Calculated properties

| Crystal | Symmetry | Case | Method | Remark | Result |
|---|---|---|---|---|---|
| elementary step CH2CO* + * → CHCO* + H* on Cu(111) | - | - | RPBE//rev-vdW-DF2 | the reactant is unbound in this method, so this means little | activation barrier relative to the adsorbed reactant 1.08 eV |
| V atom occupying an Ru site in amorphous Ru50Zr50 | - | mean over sites | r2SCAN | not checked against measurements; a learned potential made the glass | E_sub (vs. bulk V and bulk Ru) 0.85 eV |
| a-In-Zn-O (cation ratio In:Zn = 2:1) | - | In atom (bonded to 6 O; 3.86 Å from the defect) at interstitial H (charge -1; as H on metal; nearest metals In at 1.8 Å, In at 1.8 Å, In at 3.2 Å, In at 3.5 Å and In at 3.6 Å) | HSE06 on r2SCAN geometries | such values missed their lab check, which had only other elements; a learned potential made the glass; usually not the lowest form at this charge; includes a lasting rearrangement of the glass | indium-115 quadrupolar coupling C_Q -132 MHz |
| hydroxylated bixbyite In2O3(111), with 3.4 bridging OH per nm² | - | reaction O-In(acac)2* + H2O → O-In(OH)(acac)* + Hacac (co-reactant's ligand exchange; following O-H* + In(acac)3 → O-In(acac)2* + Hacac; the grafted In is bonded to one O and one OH of the surface), 1.78 nm² cell | RPBE//r2SCAN+rVV10 | r2SCAN+rVV10 missed its lab check on barriers; a higher saddle may lie on the way; a lower path may exist; the barrier may be largely the molecule's release from another site | forward reaction barrier from the adsorbed state 1.23 eV; apparent barrier referenced to separated reactants 0.70 eV; reverse barrier from the adsorbed products 0.40 eV; overall activation energy, largest rise from any state to a later one, with desorption included 1.23 eV |
| the reaction Ru(C2H5)Cl(CO)3* → Ru(C2H4)Cl(CO)3* + H* on Al/Ru-terminated RuAl(110) | - | - | harmonic transition-state theory on optB88-vdW//rev-vdW-DF2 | the same calculation in rev-vdW-DF2 missed its lab check on barriers; a ligand is bound by another atom than usual | log10 of the rate constant of the forward reaction in s⁻¹ at 200 °C -1.9; log10 of the rate constant of the forward reaction in s⁻¹ at 300 °C 0.6; log10 of the rate constant of the forward reaction in s⁻¹ at 400 °C 2.3; log₁₀(k_−1/s⁻¹), reverse step, per site with θ = 1 for each reacting adsorbate, T = 300 °C -2.6 |
| Si(100)-(2×1) slab fully Cl-capped at the dimers, one Cl per dimer atom | - | etch step (*Ge)2(*SiCl)SiCl + Cl(g) → (*Ge)(*SiCl)SiCl2 + *Ge• (Cl• breaking the Si-Ge back bond, from the Si side; Ge in place of two of the site's Si neighbours), 1.18 nm² cell | HSE06-D3(BJ)//r2SCAN+rVV10 with a ωB97M-V cluster correction | not checked against measurements; without the halogen atom's spin-orbit coupling | E_ads before reaction (negative = bound) -0.12 eV |
| NH2O⁻ attack in aqueous solution that breaks the Si–Si bond of Si(OH)-Si at a (111)-type corner of a ten-atom silicon cage passivated with hydrogen | - | 3 further explicit waters, etchant at 1 mol/L, associative path | LC-ωPBE-D3(BJ)/SMD//B3LYP-D4 | this method missed its lab check | Gibbs energy of activation at 25 °C taken as the largest increase from the reactants or any preceding minimum 60.8 kJ mol⁻¹; log10 of the reaction rate per bond in 1/s from the Eyring equation at 25 °C with 1 M etchant 2.1 |
| the aqueous cleavage of the In-O bond of In(OH)2(H2O)-OSn(OH)3 (a cluster model of an oxide of In, Ga, Zn or Sn, such as IGZO or ITO) by oxalic acid | - | 3 further explicit waters, etchant at 1 mol/L, a path on which the metal first binds the new group | ωB97M-V/C-PCM//B3LYP-D4 | this method missed its lab check; includes the metal's uptake of water; the metal may hold too few waters; forms with a further bridge, which can be much lower, were left out | G(reactant complex) − G(separated reactants) at 25 °C -59.4 kJ mol⁻¹; Gibbs free energy change at 25 °C from the separated reactants to transition state 1 (In-O bond-forming step) -23.2 kJ mol⁻¹; ΔG for forming the first intermediate, with the bond unbroken and a new non-water ligand on the metal, from the separate reactants at 25 °C -123.5 kJ mol⁻¹; ΔG of the second intermediate vs. separated reactants (bond intact, new ligand other than H2O on the metal, 25 °C) -158.8 kJ mol⁻¹; Gibbs energy ΔG of the post-reactive complex relative to the reactants at infinite separation (25 °C) -57.3 kJ mol⁻¹ |
| AlN with dual cation substitution by Ga (12.5%) and Y (12.5%) in the layered-hexagonal (h-BN-type) phase, layers held planar | - | stress-free, one quasi-random Al36Ga6Y6N48 cell | HSE06 on r2SCAN+rVV10 geometries | not checked against measurements | total energy difference with respect to the wurtzite phase 239.9 meV per formula unit |
| V2N | P-31m | In-on-N substitution, the lowest of the inequivalent sites | PBEsol on r2SCAN geometries | not checked against measurements | defect formation energy of dissolved In, chemical potentials set by bulk In and N2 9.73 eV |
| O_3≡Si• defect near the SiO2/Si(001) interface (model 3) | - | 3.6 Å into the amorphous SiO2 from interface 2, total charge 0, reaction: Si• + H2O → Si-OH + H | RPBE | one path at one site in one model; the bonds that change differ from those named; the products have a lower arrangement; not checked against measurements | final-state energy on the reaction path, measured from the unreacted neutral dangling bond and isolated H2O -0.10 eV |
| NiSi2 | Fm-3m | fluorite-type structure, in tension along [110], other stresses relaxed | r2SCAN | past the first instability in r2SCAN | ρv² of the slowest elastic wave at 17.5% elongation 26.1 GPa; ρv² of the slowest elastic wave at 20% elongation 22.7 GPa |
| NiI2 adspecies on the Al termination of NiAl(100) | - | - | rev-vdW-DF2 | this method missed its lab check | adsorption energy ΔE_ads (exothermic negative) -5.50 eV; formation energy referenced to solid Ni and gas-phase HI and H2 -4.61 eV |
| rutile-structured TiO2 with O-site S substitution (1 in 16 f.u.) | - | stress-free, space group Fmm2 | r2SCAN+rVV10 | not checked against measurements; the rutile cell can't hold a distortion that may lower it | average Ti–ligand bond length 1.952 Å; smallest nearest-neighbor distance around Ti 1.830 Å; effective coordination number (ECN) of titanium 5.6; largest Ti displacement magnitude u_max from ideal positions 0.35 Å; largest O displacement magnitude u_max from ideal positions 0.15 Å; largest S displacement magnitude u_max from ideal positions 0.07 Å |
| interstitial O near the interface of Al2O3 on cation-terminated In0.5Ga0.5As(001) | - | 9.0 Å into the In0.5Ga0.5As from interface 2, the lower cation-terminated (001) face of In0.5Ga0.5As against Al2O3, bonded to 1 As + 1 Ga at charge 0, bonded to 2 Ga + 2 In at charge -2 | HISS | one site in one model; shallow levels aren't counted | charge state with the lowest formation energy at every Fermi level in the In0.5Ga0.5As gap 0.00 e |
| amorphous In-Zn oxide (In:Zn = 1:3) | - | O atom (bonded to 1 In and 3 Zn; 3.48 Å from the defect) at interstitial H (charge +1; as a hydroxyl; nearest metals Zn at 2.4 Å, In at 2.5 Å, Zn at 2.5 Å, In at 2.6 Å and Zn at 3.0 Å) | HSE06 on r2SCAN geometries | such values missed their lab check; a learned potential made the glass | oxygen-17 quadrupolar coupling C_Q -1.71 MHz |
| Wulff-shaped particle of non-polar orthorhombic (Pbcn) Hf0.5Zr0.5O2 | - | with water at a chemical potential of -1.0 eV from a free molecule's energy at 0 K, from bulk and surface energies alone | one-shot HSE06 on r2SCAN+rVV10 orbitals and geometries | the same calculation in r2SCAN+rVV10 missed its lab check; rough under about 2 nm | equivalent sphere diameter below which it is more stable than the monoclinic (P21/c) phase (at that phase's density) 0.70 nm |
| gas-phase dissociative ionization e⁻ + TeMe(NEt2) → Te(NEt2) + CH3⁺ + 2 e⁻ | - | - | r2SCAN-D4//ωB97X-D3(BJ) | not checked against measurements | thermodynamic threshold energy at 0 K 11.95 eV |
| HfO2 | Pca21 | Zr on Hf's site next to interstitial O, charge +1, spin 1/2, about C1 symmetry, nucleus: O with 3 Hf at 2.12 to 2.21 Å and 1 Zr at 2.30 Å, 2.55 Å from the atom with the most spin | HSE06 | this charge is never the stable one; the electron may be partly the host's own | ¹⁷O HFC principal value A_ii (lowest in magnitude) -0.87 MHz; oxygen-17 hyperfine interaction tensor eigenvalue with the middle absolute value -1.04 MHz; ¹⁷O principal hyperfine coupling constant (largest in magnitude) -9.41 MHz; core-polarization contribution to the ¹⁷O isotropic hyperfine coupling constant 2.05 MHz |
| OsAl | Pm-3m | vanadium-on-Os substitution | optB86b-vdW on r2SCAN geometries | - | magnetic moment on the V atom 0.28 μ_B |
| Si at the Σ19 (116)[1-10] STGB in bcc W | - | one solute atom per 0.62 nm² | r2SCAN | not checked against measurements | segregation energy to the free surface, referenced to a substitutional solute in bulk W, most favourable site on either fracture surface (negative favours segregation) -2.83 eV |
| an O vacancy with added 2 F near the interface of Si4O5N2 on Si(001) | - | 0.6 Å into the amorphous Si4O5N2 from interface 1 | HISS | one site in one model; its depth differs with its charge; not checked against measurements | energy of the passivation reaction with respect to free F2 molecules, for a Fermi level at the center of the Si bandgap (negative values exothermic) -10.40 eV; passivation reaction energy (negative if exothermic) from 2 HF, releasing H2 (Fermi level at mid-gap of Si) -4.32 eV |
| 3R-MoS2 | - | Ca-on-Mo substitution | DD-RSH-CAM | a further charge may be stable; a charge may not be stable | lowest stable net charge -3 e |
| one H2O molecule on free-standing monolayer h-BN with a triangular 16-atom hole (ten B and six N) whose 12 rim atoms are replaced by O | - | the relaxed defect's two sides differ, and one is called the upper | rev-vdW-DF2 on r2SCAN+rVV10 geometries | r2SCAN+rVV10 missed its lab check on the few such cases measured; partly strain, at r2SCAN+rVV10's lattice constant; only a gas that has settled in a well meets a barrier | energy at the top of the permeation barrier, measured from the gas-phase level -0.268 eV |
| alpha-quartz SiO2 | - | B-on-Si substitution adjacent to a Li interstitial defect, charge +1, spin 1/2, about C1 symmetry, nucleus: B with 3 O at 1.35 to 1.41 Å, part of the defect, 2.49 Å from the atom with the most spin | HSE06 | in a test radical the isotropic part was over 25% off the all-electron value | ¹¹B isotropic HFCC -0.34 MHz; axial part b of the boron-11 hyperfine tensor (where A∥ = a + 2b) 1.25 MHz |
| elementary step CF4* + * → CF3* + F* on Co(0001) | - | - | RPBE//rev-vdW-DF2 | not checked against measurements | reaction energy with each species adsorbed separately 0.13 eV |
| gaseous Hf(NHSiH2NHSiH2OCH3)(CH3O)2Cp | - | - | ωB97X-D3(BJ) | - | μ 2.14 D |
| OH-terminated α-Al2O3(0001) with 15.3 bridging OH nm⁻² | - | band of the symmetric Si-C stretch of CH3 bonded to Si (one mode per cell) at the reacting site after the step O-H* + SiMe3Cl → O-SiMe3* + HCl, 1.4 nm² cell | PBEsol | not checked against measurements; the product may have lower forms; less sure, as it couples to atoms that were held; rough, from few k-points | in-plane infrared intensity I_x + I_y per cell 36 km/mol |
| the reaction CH3* → CH2* + H* on Si-terminated IrSi(011) (axes b < a < c) precovered with 8.9 CH3 per nm² | - | 1.57 nm² cell | optB88-vdW//rev-vdW-DF2 | the same calculation in rev-vdW-DF2 missed its lab check on clean surfaces' barriers; the layer has a lower arrangement that the search missed | activation barrier relative to the adsorbed reactant 0.56 eV; reverse activation barrier from the separately adsorbed products 1.01 eV; ΔE_TS relative to the clean surface (gas-phase reference for both) 0.67 eV |
| a-InGaZnO (In:Ga:Zn = 1:1:4) | - | Zn atom (bonded to 4 O; 3.84 Å from the defect) at an O vacancy (charge 0; the missing O was bonded to 1 In, 1 Ga and 2 Zn; nearest metals Ga at 1.6 Å, Zn at 1.7 Å, In at 2.1 Å, Zn at 2.6 Å and Ga at 3.3 Å) | LAK on r2SCAN geometries | such values missed their lab check; a learned potential made the glass | QCC C_Q for Zn-67 -25.7 MHz |
| rutile SnO2 | - | Al-on-Sn substitution, neutral, 1 unpaired electron | r2SCAN | - | interatomic separation r(Al-O) for the 4 O atoms closest to Al 1.94 Å; aluminum–oxygen separation for the 5th to 6th closest neighbouring oxygen atoms 1.96 Å |
| the reaction Mo((CH3)3CN)2(N(CH3)2)2* → Mo((CH3)3CN)2(N(CH3)2)* + N(CH3)2* on Si-terminated tetragonal MoSi2(112) precovered with 19.4 Mo per nm² | - | 1.65 nm² cell | RPBE//rev-vdW-DF2 | an adsorbed state may be short-lived; no saddle, as the path falls straight to the products; the top lies below the separated reactants or products | barrier along the proposed path, relative to the adsorbed reactant -0.02 eV |